Calculations on Mg substituting for In in Au4InSn2 [Pbam] (1 in 4) with r2SCAN meta-GGA (remark: doubtful) yield a density of states within about 0.4 eV of the Fermi level of 0.287 states/eV per atom.
With HSE12s, we obtain for D022 TiAl3 a density of states within about 0.4 eV of the Fermi level of 0.364 states/eV per atom.
With DFT (PBEsol), we obtain for Mn at the Pd position (Mn_Pd) in CoPt2Pd [P4/mmm] (1 in every 8 substituted) a density of states within about 0.4 eV of the Fermi level of 1.143 states/eV per atom, a spin polarisation near the Fermi level of -21.78 %, a net spin moment of the cell of 26.53 μB and a largest spin moment on one atom of 3.769 μB.
Calculations on D019 MoCo3 with SOGGA yield a density of states within about 0.4 eV of the Fermi level of 0.896 states/eV per atom, a spin polarisation near the Fermi level of -1.85 % and a largest spin moment on one atom of 0.305 μB.
Calculations on Ir3B2 [Fdd2] with MS0 yield a density of states within about 0.4 eV of the Fermi level of 0.569 states/eV per atom.
With r²SCAN-L, we obtain for a neutral Pd self-interstitial (Pd_i) in Y2Rh3PdIn2 [P3m1] (32-site supercell) a density of states within about 0.4 eV of the Fermi level of 0.569 states/eV per atom.
With r2SCAN meta-GGA, we obtain for SrAuBi [F-43m] a density of states within about 0.4 eV of the Fermi level of 0.122 states/eV per atom, a shear modulus (Hill average) of 17.84 GPa, a Young's modulus (Hill average) of 47.81 GPa, an elastic constant C11 of 84.19 GPa, an elastic constant C12 of 32.52 GPa and an elastic constant C44 of 13.87 GPa.
Calculations on Hf2In4Ga [P4/mbm] with DFT-LDA yield a density of states within about 0.4 eV of the Fermi level of 0.488 states/eV per atom.
Calculations on B at the C position (B_C) (site 1 of 3) in Y4C5 [Pbam] (1 in every 20 substituted) with r2SCAN meta-GGA (remark: doubtful: the cells may differ in a second way, such as a distortion that only some of them made, so their differences needn't come from the stated change) yield a density of states within about 0.4 eV of the Fermi level of 0.332 states/eV per atom.
With HISS, we obtain for Ti at the Co position (Ti_Co) in CoPt3 [Pm-3m] (x_Ti = 25%) a density of states within about 0.4 eV of the Fermi level of 0.399 states/eV per atom, a spin polarisation near the Fermi level of 0.32 %, a net spin moment of the cell of 11.36 μB and a largest spin moment on one atom of 2.579 μB.
Calculations on Mn substituting for Ir in La5Ir2O12 [C2/m] (1 in 4) with HSE06 hybrid DFT yield a density of states within about 0.4 eV of the Fermi level of 0.006 states/eV per atom, a net spin moment of the cell of 2 μB and a largest spin moment on one atom of 2.792 μB.
Calculations on a neutral V-on-Mo antisite in MoVSe4 [P-6m2] (24-atom cell) with rVV10 yield a density of states within about 0.4 eV of the Fermi level of 0.422 states/eV per atom, a spin polarisation near the Fermi level of -13.85 %, a net spin moment of the cell of 3.731 μB and a largest spin moment on one atom of 0.893 μB.
Calculations on a neutral Cu vacancy defect (Vac_Cu) in TiIrCuAl [F-43m] (32-site supercell) with r2SCAN meta-GGA yield a density of states within about 0.4 eV of the Fermi level of 0.651 states/eV per atom.
With r2SCAN meta-GGA, we obtain for a neutral Hf-on-In antisite in Hf6PtIn2 [P-62m] (27-atom cell) a density of states within about 0.4 eV of the Fermi level of 0.804 states/eV per atom.
Calculations on IrAg2CuAl4 [P3m1] with DFT (PBEsol) yield a density of states within about 0.4 eV of the Fermi level of 0.245 states/eV per atom.
With HSE06 hybrid DFT, we obtain for MgHfPtZn [F-43m] a density of states within about 0.4 eV of the Fermi level of 0.343 states/eV per atom.
With HSE06 hybrid DFT, we obtain for neutral antisite Pt on the P sublattice (Pt_P) in K4PtP2 [R-3m] (28-site supercell) a density of states within about 0.4 eV of the Fermi level of 0.657 states/eV per atom.
With vdW-DF-C09, we obtain for a neutral H interstitial defect (H_i) in Hf2Ir5Pt [Pbam] (32-site supercell) a density of states within about 0.4 eV of the Fermi level of 0.543 states/eV per atom.
With DFT (PBEsol), we obtain for Ni at the Pt position (Ni_Pt) in ScHfPt [Pnma] (1 in every 8 substituted) a density of states within about 0.4 eV of the Fermi level of 0.729 states/eV per atom.
With HSEsol, we obtain for Ca2PdAl3 [R-3m] a density of states within about 0.4 eV of the Fermi level of 0.393 states/eV per atom.
Calculations on a neutral Ni vacancy defect (Vac_Ni) in ZrNbNi2Ge4 [P4mm] (32-site supercell) with r2SCAN meta-GGA yield a density of states within about 0.4 eV of the Fermi level of 0.480 states/eV per atom, a spin polarisation near the Fermi level of -8.26 %, a net spin moment of the cell of 3.006 μB and a largest spin moment on one atom of 0.530 μB.
With r2SCAN meta-GGA, we obtain for neutral antisite Mn on the Ga sublattice (Mn_Ga) in MnRuNiGa [F-43m] (32-site supercell) a density of states within about 0.4 eV of the Fermi level of 0.567 states/eV per atom, a spin polarisation near the Fermi level of 66.84 %, a net spin moment of the cell of 36.92 μB and a largest spin moment on one atom of 3.647 μB.
Calculations on P at the N position (P_N) in Nb8CN4 [P4/mmm] (x_P = 12.5%) with DFT (PBEsol) yield a density of states within about 0.4 eV of the Fermi level of 0.563 states/eV per atom.
Calculations on Ti at the Ta position (Ti_Ta) (site 3 of 3) in ZrTa5Al2C4 [P-3m1] (1 in every 20 substituted) with optPBE-vdW yield a density of states within about 0.4 eV of the Fermi level of 0.285 states/eV per atom.